a-InGaZnO4 obtained at a quenching rate of 3 K ps⁻¹, O atom (bonded to 3 In and 1 Zn at 2.06 to 2.29 Å), non-defective cell, melt-quench realization 8 | LAK on r2SCAN geometries (remark: such values missed their lab check; a learned potential made the glass) | C_Q(¹⁷O) 4.68 MHz